Computed values

| Formula | Space group | Method | Shear elastic modulus [GPa] | Modulus of elasticity [GPa] |
|---|---|---|---|---|
| CsMoBr4 | P2/m | r2SCAN | 5 | 12 |